Within r2SCAN+rVV10, orthorhombic Ca$_2$Cu (space group Pnma, #62) is found to have a shear elastic modulus of 13 GPa and an elastic modulus of 33 GPa.
The (20$\bar{1}$) face of monoclinic Hf$_2$Ni$_7$ (space group C2/m, #12) (no spin) was studied in DFT-r2SCAN, where its work function Φ equals 4.32 eV.
Within DFT-HSE06, cubic Y$_3$ScO$_6$ (space group Ia$\bar{3}$, #206) is found to have a computed E$_{gap}$ of 5.37 eV.
Within DFT-r2SCAN, PbHf2O5 (space group Pmmn) is found to have a formation energy per atom of -3.03 eV per atom.
Within DFT-HSE06, α-silver orthovanadate is found to have a computed E$_{gap}$ of 2.05 eV.
Within DFT-r2SCAN, tetragonal Pr$_2$ScSi$_2$ (space group P4/mbm, #127) (remark: 4f moments left out; the magnetic order is undecided) is found to have a net magnetic moment μ of 0.09 μ_B/atom.
The (001) face of tetragonal strontium orthogermanate (space group I4/mmm, #139) was studied in DFT-r2SCAN, where its IP equals 3.88 eV.
triclinic Zr$_2$MoO$_6$ (space group P$\bar{1}$, #2) was studied in DFT-HSE06 (remark: the magnetic order is undecided), where its largest atom-resolved magnetic moment equals 1.10 μB and its magnetization equals 0.00 T.
tetragonal In$_4$Sb$_3$As (space group I$\bar{4}$2m, #121) was studied in r2SCAN+rVV10, where its mean atomic volume equals 32.9 Å3/atom.
Within DFT-HSE06, triclinic Ca$_2$MoO$_5$ (space group P1, #1) is found to have a computed E$_{gap}$ of 3.48 eV.
hexagonal Pd$_2$Ge (space group P$\bar{6}$2m, #189) was studied in DFT-PBEsol, where its formation energy per atom equals -0.58 eV per atom.
Within r2SCAN, against HSE06's band edges, sodium replacing mercury (Na$_\text{Hg}$) in orthorhombic AgHg$_2$BS$_4$ (space group Pmn2$_1$, #31) is found to have a donor level below the CBM of 1.20 eV, a deepest defect level measured from the nearest band edge of 0.44 eV and an E$_A$ − E$_V$ of the dopant of 0.44 eV.
monoclinic NdBi$_2$TiNbO$_9$ (space group P2$_1$, #4) was studied in DFT-r2SCAN, where its mass per unit volume equals 7.55 g cm⁻³ and its energy relative to the most stable decomposition products equals -5 meV/atom.
Within DFT-r2SCAN, Na3Au2Bi3 (space group Cmcm) is found to have a mass per unit volume of 8.24 g cm⁻³, an energy relative to the most stable decomposition products of 37 meV/atom, a crystal binding energy relative to isolated atoms of 2.43 eV per atom and a D(E$_F$) of 0.40 per eV per atom.
Within DFT-r2SCAN, the (10$\bar{1}$) face of triclinic Ag$_{16}$Cu$_8$RhP$_7$Se$_{32}$ (space group P1, #1) is found to have a surface energy per unit area of 0.25 J/m^2.
Within DFT-r2SCAN, tetragonal Sc$_3$CoIn$_2$ (space group P4/mmm, #123) is found to have a shear elastic modulus of 45 GPa and an elastic modulus of 115 GPa.
Within r2SCAN+rVV10, Cu8Hg3WSi4Te8Se8 (space group C2) is found to have a shear elastic modulus of 22 GPa and an elastic modulus of 58 GPa.
MgZr3Tc2 (space group Fd-3m) was studied in r2SCAN, with faces that a learned potential relaxed and DFT didn't, where its energy of formation of a 5 nm nanocrystal based on surface slabs optimised with an ML potential instead of DFT equals 0.211 eV per atom.
MnIr2 (space group Cmmm) (no spin) was studied in DFT-r2SCAN, where its mean atomic volume equals 13.1 Å3/atom.
The (01-11) surface of Li4MgHg (space group P-3m1) was studied in DFT-r2SCAN, where its surface energy per unit area equals 0.62 J/m^2.
The (10-10) surface of PmCu3 (space group P63/mmc) was studied in DFT-r2SCAN, where its H$_2$O adsorption energy (r2SCAN) equals -0.89 eV, its NH$_3$ adsorption energy (r2SCAN) equals -0.92 eV and its r²SCAN relative adsorption energy ΔΔE_ads(H$_2$O − NH$_3$) equals 0.023 eV.
Within DFT-r2SCAN, tetragonal TiTa$_8$ (space group I4/mmm, #139) is found to have a bulk elastic modulus of 186 GPa.
The (101) face of tetragonal Ta$_5$Ge$_3$ (space group I4/mcm, #140) was studied in DFT-r2SCAN, where its work function Φ equals 4.22 eV.
AgCdGaTe3 (space group C2221) was studied in DFT-HSE06, where its computed E$_{gap}$ equals 1.28 eV.
Within RPBE, the (114) face of tetragonal Pt$_4$Cu$_3$Si (space group I4/mmm, #139) is found to have a ΔE_CO* (RPBE) of -1.37 eV.
Within DFT-r2SCAN, monoclinic La$_{12}$Y$_{11}$BiO$_{24}$(O$_2$)$_{12}$ (space group Cm, #8) is found to have a shear elastic modulus of 56 GPa and an elastic modulus of 148 GPa.
Within the study of a defect in HSE06 (with r2SCAN's lattice and size correction), iron replacing indium (Fe$_\text{In}$) in orthorhombic silver indium disulfide is found to have a HSE06 defect acceptor level above the VBM of 1.09 eV and a HSE06 energy separation between the deepest defect level and the nearest band edge of 0.57 eV.
The (122) surface of Ti3Mo3B4 (space group Amm2) was studied in the study of adsorption in HSE06+D4 (starting from r2SCAN's structures), where its CO adsorption energy (HSE06+D4) equals -2.589 eV.
Within DFT-r2SCAN, cubic Mg$_6$Ni$_{16}$Si$_7$ (space group Fm$\bar{3}$m, #225) is found to have a formation energy per atom of -0.53 eV per atom.
The (100) face of monoclinic Mn$_4$Al$_3$ (space group C2/m, #12) was studied in DFT-r2SCAN, where its ΔE_O* (r2SCAN) equals -1.75 eV, its ΔE_C* (r2SCAN) equals 2.29 eV and its r²SCAN adsorption energy difference ΔE_C* − ΔE_O* equals 4.05 eV.
ZnSnF4 (space group Pnna) was studied in r2SCAN+rVV10, where its Wulff-shape surface energy Σγ_hkl A$_{hkl}$/ΣA_hkl equals 0.36 J/m^2, its percentage area of the main crystallographic form in the equilibrium habit equals 34 %, its equilibrium morphology flatness equals 1.187, its elongation of the Wulff shape equals 1.35, its particle sphericity from the Wulff construction equals 0.90 and its 5 nm particle formation energy equals -2.468 eV per atom.
NdCu4Ag (space group F-43m) was studied in r2SCAN+rVV10, where its mean atomic volume equals 15.2 Å3/atom.